DFT results

defect complex V_O + 2 H near the heterointerface of an amorphous ZrO<sub>2</sub> film on amorphous Al<sub>2</sub>O<sub>3</sub>, 0.1 Å into the amorphous Al2O3 from interface 1 by hybrid DFT (HSE06) (remark: one site in one model; the passivant doesn't stay bonded at the defect) → integrated spin density in charge state +3 1 μB, largest Hirshfeld atomic magnetic moment, on Al, in charge state +3 0.27 μB
Ga dangling bond (backed by three N) with added OH near the interface of SiO2 on GaN(1-100), 0.6 Å into the GaN from interface 1 by hybrid DFT (HSE06) (remark: one site in one model; its depth differs with its charge) → integrated spin density in charge state +1 1 μB, largest Hirshfeld atomic magnetic moment, on O, in charge state +1 0.61 μB
Si monovacancy near the interface between Si<sub>3</sub>N<sub>4</sub> and Si(001), 9.3 Å into the Si from interface 1, at a site bonded to 4 Si by hybrid DFT (HSE06) (remark: one site in one model) → integrated spin density in charge state +2 0.00 μB, R<sub>min</sub>(Si-Si) across the vacancy (charge +2) 3.14 angstrom
interstitial O near SiO<sub>2</sub> on Si-strained Si<sub>0.75</sub>Ge<sub>0.25</sub>(001), 1.8 Å into the Si0.75Ge0.25 from interface 1, bonded to 2 Si at charge 0, bonded to 2 Si at charge -2 by hybrid DFT (HSE06) (remark: one site in one model; its rebonding leaves an atom further out short of a bond; its depth differs with its charge) → integrated spin density in charge state -1 1 μB, length of the shortest bond formed by the O atom, with Si, charge state -1 1.619 angstrom, net atomic charge on the O atom from IAO population analysis, charge state -1 -0.94 e, largest Hirshfeld atomic magnetic moment, on Si, in charge state -1 0.44 μB
V_O decorated with 2 H near the interface between Al<sub>2</sub>O<sub>3</sub> and the (0001) face of 4H-SiC, 0.8 Å into the amorphous Al2O3 from interface 1, the Si face, (0001), of 4H-SiC against Al2O3 by hybrid DFT (HSE06) (remark: one site in one model) → integrated spin density in charge state +2 0.00 μB
C on O's site with added H near the interface of amorphous Al2O3 on β-Ga2O3(-201), 3.4 Å into the β-Ga2O3 from interface 1 by hybrid DFT (HSE06) (remark: one site in one model) → integrated spin density in charge state +2 1 μB, largest Hirshfeld atomic magnetic moment, on C, in charge state +2 0.51 μB
N-on-O substitutional defect near the amorphous Al<sub>2</sub>O<sub>3</sub>/amorphous InGa<sub>3</sub>Zn<sub>2</sub>O<sub>8</sub> heterointerface, 1.2 Å into the amorphous Al2O3 from interface 1, at a site bonded to 2 Al + 1 Ga by hybrid DFT (HSE06) (remark: one site in one model) → integrated spin density in charge state +2 1 μB, length of the shortest bond formed by the N atom, with O, charge state +2 1.352 angstrom, net atomic charge on the N atom from IAO population analysis, charge state +2 -0.32 e, largest Hirshfeld atomic magnetic moment, on N, in charge state +2 0.62 μB
an extra Ga atom in silicon-rich hydrogenated amorphous silicon nitride (SiN:H) with 13% H, charge +1, mean over cells by DFT (r2SCAN) (remark: the glass is a bond-switching model) → M<sub>tot</sub> (initial state of migration) 0.0 μB, nearest-neighbour distance of Ga in the initial state of migration 1.99 angstrom, strain energy of the glass in the initial state of migration 2.93 eV
interstitial carbon close to the interface of nitridated SiO<sub>2</sub> on the polar faces of 4H-SiC, 5.4 Å into the 4H-SiC from interface 2, the C face, (000-1), of 4H-SiC against nitrided SiO2, bonded to 1 C + 2 Si at charge +2, bonded to 4 Si at charge -2 by hybrid DFT (HSE06) (remark: one site in one model) → integrated spin density in charge state 0 2 μB, closest-neighbor bond length of the C atom, to another C, charge state 0 1.360 angstrom, net atomic charge on the C atom from IAO population analysis, charge state 0 -0.62 e, largest Hirshfeld atomic magnetic moment, on C, in charge state 0 0.54 μB
interstitial H atom near the interface of HfO<sub>2</sub> with GaN(0001), 0.1 Å into the GaN from interface 2, the N face, (000-1), of GaN against HfO2, bonded to 1 N at charge +1, bonded to 2 Hf at charge -1 by hybrid DFT (HSE06) (remark: one site in one model) → integrated spin density in charge state +1 0.00 μB, length of the shortest bond formed by the H atom, with N, charge state +1 1.033 angstrom, net atomic charge on the H atom from IAO population analysis, charge state +1 0.29 e
V_S–F complex near the a-SiO<sub>2</sub>/1L-MoS<sub>2</sub> interface, 1.5 Å into the monolayer MoS2 from interface 1 by HSE06+D3(BJ) (remark: one site in one model) → integrated spin density in charge state -1 0.00 μB, length of the shortest bond formed by the F atom, with Mo, charge state -1 2.123 angstrom, net atomic charge on the F atom from IAO population analysis, charge state -1 -0.53 e
H-decorated V_Si near the HfSiO<sub>4</sub>/Si(001) interface, 3.1 Å into the Si from interface 1, the upper (001) face of Si against HfSiO4 by hybrid DFT (HSE06) (remark: one site in one model; the defect moves or rebonds away from this site; its rebonding leaves an atom further out short of a bond; its depth differs with its charge) → integrated spin density in charge state +3 0.00 μB, length of the shortest bond formed by the H atom, with Si, charge state +3 1.612 angstrom, net atomic charge on the H atom from IAO population analysis, charge state +3 -0.11 e
extra O atom at an interstitial site near the amorphous HfO<sub>2</sub>/amorphous In<sub>2</sub>O<sub>3</sub> interface, 6.9 Å into the amorphous In2O3 from interface 1, bonded to 2 O at charge +2, bonded to 4 In at charge -2 by hybrid DFT (HSE06) (remark: one site in one model; its depth differs with its charge) → integrated spin density in charge state -2 0.00 μB, length of the shortest bond formed by the O atom, with In, charge state -2 2.121 angstrom, net atomic charge on the O atom from IAO population analysis, charge state -2 -0.85 e
near-interface nitrogen vacancy in the hBN/monolayer WSe<sub>2</sub> heterostructure, 1.9 Å into the h-BN from interface 1, at a site bonded to 3 B by HSE06+D3(BJ) (remark: one site in one model) → integrated spin density in charge state -1 0.00 μB, R<sub>min</sub>(B-B) across the vacancy (charge -1) 2.06 angstrom, largest Hirshfeld atomic magnetic moment, on B, in charge state -1 -0.10 μB
As_Ga substitutional defect near the Al<sub>2</sub>O<sub>3</sub>/In<sub>0.5</sub>Ga<sub>0.5</sub>As(110) interface, 5.0 Å into the In0.5Ga0.5As from interface 2, the lower (110) face of In0.5Ga0.5As against Al2O3, at a site bonded to 4 As by hybrid DFT (HSE06) (remark: one site in one model) → integrated spin density in charge state +2 0.00 μB, closest-neighbor bond length of the As atom, to another As, charge state +2 2.479 angstrom, net atomic charge on the As atom from IAO population analysis, charge state +2 0.33 e
O vacancy near the o-Hf<sub>0.5</sub>Zr<sub>0.5</sub>O<sub>2</sub>(100)/a-Al<sub>2</sub>O<sub>3</sub> interface, 3.3 Å into the orthorhombic Hf0.5Zr0.5O2 from interface 1, at a site bonded to 1 Hf + 2 Zr by hybrid DFT (HSE06) (remark: one site in one model) → integrated spin density in charge state -1 1 μB, smallest Zr-Hf spacing across the vacancy for defect charge -1 3.10 angstrom, largest Hirshfeld atomic magnetic moment, on Zr, in charge state -1 0.30 μB